When hexagonal La<sub>2</sub>BeSb<sub>2</sub>Te (P-6m2, hexagonal) is calculated with PET-OMAD-S (machine-learned potential), the average volume per atom is 37.4 Å³/atom.